Simulation summary

formula & space group & case & functional & result \\
\hline
BaCo2O4 & I41/a & - & r2SCAN & ΔH$_{f}$ -1.7 eV/atom \\
LaFeO$_{3}$ & Cmcm & - & HSE06 & calculated smallest valence-to-conduction band separation at the same k-point 3.47 eV \\
RbMo3Se3 & P63/m & - & r2SCAN+rVV10 & atomic volume 24 A^3/atom \\
BaTi$_{2}$O$_{4}$ & Pmma & - & r2SCAN+U & maximum local magnetic moment 0.65 Bohr magnetons; magnetization 0.00 T; min(E$_{non}$-FM) − E$_{FM}$ -33.2 meV per magnetic atom \\
ZrSbAs & P4/mmm & - & r2SCAN+rVV10 & magnetic moment per atom 0.0 μB per atom \\
FeCo$_{2}$Rh$_{3}$ & Cmmm & double counting: fixed, bands: pbesol, kelvin: 600 & PBEsol+DMFT at 600 K with a fixed double counting & magnetic-ion contribution to the states at the poorer edge of the DMFT gap (0 if there is no gap or a wide band sets it) 0.00 %; mean persistent Fe moment (DMFT) 2.78 Bohr magnetons \\
InNb2N3 & P-6m2 & no spin & r2SCAN & ΔH$_{f}$ -0.8 eV/atom \\
GeIrO$_{3}$ & Pmn2$_{1}$ & - & r2SCAN & magnetic moment per atom 0.0 μB per atom \\
Cu$_{2}$FeF$_{6}$ & P2$_{1}$/c & - & r2SCAN+U & atomic volume 12 A^3/atom \\
Y3CuAs2O2 & Pnma & - & r2SCAN+rVV10 & atomic volume 18 A^3/atom \\
YMnO$_{2}$(BO$_{3}$) & Pmmn & - & r2SCAN+U & maximum local magnetic moment 2.47 Bohr magnetons; magnetization 0.00 T; min(E$_{non}$-FM) − E$_{FM}$ -60 meV per magnetic atom \\
MnGeS$_{3}$ & P-1 & - & r2SCAN+rVV10 & atomic volume 21 A^3/atom \\
Rb2Sn2O3 & R-3m & - & HSE06 & calculated smallest valence-to-conduction band separation at the same k-point 1.74 eV \\
Fe$_{11}$O$_{16}$ & R-3m & - & r2SCAN+U & atomic volume 11 A^3/atom \\
Zn$_{2}$O & P4$_{2}$/mmc & - & r2SCAN & atomic volume 15 A^3/atom \\
Zn$_{3}$PtO$_{5}$ & Pmn2$_{1}$ & - & r2SCAN & ΔH$_{f}$ -1.3 eV/atom \\